{"compound": "W in place of one Nb atom 0.7 Å below the Si-terminated NbSi2(10-12) surface", "method": "r²SCAN+rVV10 on rescaled rev-vdW-DF2 geometries", "remark": "the same calculation in rev-vdW-DF2 missed its lab check on pure metals", "ΔE_sub (W from W(s), Nb to Nb(s)) [eV]": 0.65, "segregation energy relative to the equivalent site 4.1 Å below the surface (negative if this site is favored) [eV]": -0.14}
{"compound": "single sulfur atom substituted into the palladium lattice 2.3 Å beneath the (111) face", "system": "S relaxes off the site", "method": "RPBE on rescaled rev-vdW-DF2 geometries", "remark": "the same calculation in rev-vdW-DF2 missed its lab check on pure metals", "substitutional formation energy E_f (μ_S from gaseous H2S minus H2, μ_Pd from bulk solid Pd) [eV]": 0.24, "segregation energy relative to the equivalent site 4.5 Å below the surface (negative if this site is favored) [eV]": -0.21}
{"compound": "substitutional Mo at the Al site 2.1 Å below the Al/Ni-terminated NiAl(110) surface", "method": "RPBE on rescaled rev-vdW-DF2 geometries", "remark": "the same calculation in rev-vdW-DF2 missed its lab check on pure metals", "ΔE_sub (Mo from Mo(s), Al to Al(s)) [eV]": 1.86, "segregation energy relative to the equivalent site 4.2 Å below the surface (negative if this site is favored) [eV]": -0.37}
{"compound": "Ru at an Ta site in a-Ni50Ta50", "system": "mean over sites", "method": "PBEsol on r²SCAN geometries", "remark": "not checked against measurements; a learned potential made the glass; only 2 sites gave a value", "substitutional energy with respect to bulk ruthenium and bulk tantalum [eV]": -0.50}
{"compound": "substitutional Ga at a lattice site 2.2 Å below the stepped Ir(211) surface", "method": "BEEF-vdW on rescaled rev-vdW-DF2 geometries", "remark": "the same calculation in rev-vdW-DF2 missed its lab check on pure metals", "E_subst for Ga replacing Ir, with μ(Ga) = E(GaH3, gas) − (3/2)E(H2, gas) and μ(Ir) = E(solid Ir) per atom [eV]": -2.05, "segregation energy relative to the equivalent site 4.6 Å below the surface (negative if this site is favored) [eV]": -0.50}
{"compound": "one Ta atom replacing one Si atom 4.5 Å under the Si-terminated (011) face of IrSi", "system": "axes b < a < c", "method": "rev-vdW-DF2", "remark": "this method missed its lab check on pure metals; a whole plane shifted sideways, so it may depend on the slab's size", "ΔE_sub (Ta from Ta(s), Si to Si(s)) [eV]": 0.92}
{"compound": "Ag in place of one Ti atom 1.8 Å below the Si-terminated C54-TiSi2(111) surface", "system": "axes a < b < c, Ag relaxes off the site", "method": "rev-vdW-DF2", "remark": "this method missed its lab check on pure metals; the clean surface is partly reconstructed", "ΔE_sub (Ag from Ag(s), Ti to Ti(s)) [eV]": 2.34, "segregation energy relative to the equivalent site 4.7 Å below the surface (negative if this site is favored) [eV]": -1.09}
{"compound": "As in place of one Si atom 2.5 Å below the Ni/Si-terminated NiSi(111) surface", "system": "axes b < a < c", "method": "RPBE on rescaled rev-vdW-DF2 geometries", "remark": "the same calculation in rev-vdW-DF2 missed its lab check on pure metals", "E_subst for As replacing Si, with μ(As) = E(AsH3, gas) − (3/2)E(H2, gas) and μ(Si) = E(solid Si) per atom [eV]": 0.34, "segregation energy relative to the equivalent site 4.9 Å below the surface (negative if this site is favored) [eV]": 0.01}